We ran MACE-MPA-0 (machine-learned potential) on Hf substituting for Ga (2-fold site) in tetragonal FeGa₃ (iron trigallide) (P4₂/mnm, No. 136) (1/24 substitution) and found that its ΔE_sub is 0.32 eV.
We ran PET-OMat-S+D3(BJ) (machine-learned potential) on Sn substituting for Ga (site 5 of 5) in monoclinic AlAsGa₅Sb₅ (Pm, No. 6) (1/20 substitution) and found that its ΔE_sub is 0.53 eV.
When Au substituting for Ge in chalcopyrite-type zinc germanium phosphide (1/8 substitution) is calculated with r2SCAN+D3(BJ) (remark: doubtful), the ΔE_sub is 2.12 eV.
We ran PET-OMat-S (machine-learned potential) on Mn substituting for Co in RuCo2CuAl4 (C2/m) (1 in 8) and found that its ΔE_sub is 0.86 eV.
When Li substituting for Ag in tetragonal AgAu₄ (I4/mmm, No. 139) (1/5 substitution) is calculated with r2SCAN meta-GGA, the ΔE_sub is -0.99 eV.
We ran r2SCAN+SOC on Zr substituting for La in tetragonal Al₆IrLa (P4/mmm, No. 123) (1/4 substitution) and found that its ΔE_sub is 1.66 eV.
We ran r2SCAN meta-GGA on a substitutional Cu dopant (site 2 of 2) in 4H-silver (P6₃/mmc, No. 194) (1/36 substitution) and found that its ΔE_sub is 0.43 eV.
We ran DFT (PBEsol) on Ge substituting for Ga (site 2 of 2) in tetragonal AuGa₃Ti₄ (P4/mmm, No. 123) (1/12 substitution) and found that its ΔE_sub is -0.09 eV.
We ran PET-OMAD-S (machine-learned potential) on Cu substituting for Pt (site 2 of 3) in tetragonal PtS (platinum(II) sulfide) (P4₂/m, No. 84) (1/16 substitution) and found that its ΔE_sub is 0.57 eV.
We ran HSE06 hybrid DFT on Pd substituting for Ir (site 2 of 3) in V3Ir5 (Amm2) (1 in 20) (remark: doubtful: it includes the strain energy of another functional's geometry) and found that its ΔE_sub is 0.57 eV.
When Al substituting for Ni in tetragonal MgNiSi (P4/nmm, No. 129) (1/8 substitution) is calculated with SevenNet-0 (machine-learned potential), the ΔE_sub is 1.04 eV.
When Mo substituting for Sb in Y6Sb2As3Te (P-1) (1 in 6) is calculated with HSE06 hybrid DFT (remark: doubtful: it includes the strain energy of another functional's geometry), the ΔE_sub is 6.50 eV.
When Mo substituting for Mg (11-fold site) in Mg9Si5 (P63/m) (1 in 18) is calculated with DFT-LDA (remark: doubtful: it includes the strain energy of another functional's geometry), the ΔE_sub is 1.39 eV.
When P substituting for Se (next to 3 Cd and 3 Pb) in monoclinic CdPb₄Se₂Te₃ (Cm, No. 8) (1/6 substitution) is calculated with DFT-LDA (remark: doubtful: it includes the strain energy of another functional's geometry), the ΔE_sub is 1.57 eV.
We ran DFT (PBEsol) on Ti substituting for Zr in hexagonal S₃Sc₂Zr (P6₃/mmc, No. 194) (1/6 substitution) and found that its ΔE_sub is 0.71 eV.
We ran vdW-DF2 on Cu substituting for Ag (9-fold site) in hexagonal Ag₄Al₆Ca (P-6m2, No. 187) (1/12 substitution) and found that its ΔE_sub is -0.69 eV.
When Pt substituting for Ir (site 1 of 2) in tetragonal Al₂CuIr₂MnZr₂ (P-4m2, No. 115) (1/8 substitution) is calculated with DFT (PBEsol), the ΔE_sub is -0.12 eV.
When Nb substituting for Ti (3-fold site) in ε-titanium monoxide (1/18 substitution) is calculated with r2SCAN meta-GGA, the ΔE_sub is 1.73 eV.
We ran DFT-LDA on As substituting for Sc in wolframite-type scandium tantalate (1/4 substitution) (remark: doubtful: it includes the strain energy of another functional's geometry) and found that its ΔE_sub is 7.81 eV.
We ran DFT (PBEsol) on Cu substituting for Cd in orthorhombic As₄Cd₂Ge (Pnma, No. 62) (1/8 substitution) and found that its ΔE_sub is 0.53 eV.
When Cd substituting for Ge in tetragonal GeS₂ (germanium disulfide) (P4₂/nmc, No. 137) (1/8 substitution) is calculated with DFT (PBEsol) (remark: doubtful: it includes the strain energy of another functional's geometry), the ΔE_sub is 1.56 eV.
When Sb substituting for Se in monoclinic P₂Se (P2₁/m, No. 11) (1/8 substitution) is calculated with HSE06+D3(BJ) (remark: doubtful: it includes the strain energy of another functional's geometry), the ΔE_sub is 0.96 eV.
We ran HSE06 hybrid DFT on Fe substituting for Ni in PdCo2NiGe2 (P3m1) (1 in 6) (remark: doubtful: it includes the strain energy of another functional's geometry) and found that its ΔE_sub is 1.06 eV.
When As substituting for Te (site 2 of 2) in Ga8Te2Se5S (P1) (1 in 4) is calculated with SOGGA (remark: doubtful: it includes the strain energy of another functional's geometry), the ΔE_sub is 0.63 eV.